We ran r2SCAN+U+rVV10 on monoclinic Co(H2PO4)2·2H2O (space group P21/c, no. 14) and found that its rms displacement along one axis at 0 K (Co) is 0.044 Å, its rms displacement along one axis at 0 K (H) is 0.130 Å, its rms displacement along one axis at 0 K (P) is 0.045 Å and its rms displacement along one axis at 0 K (O) is 0.066 Å.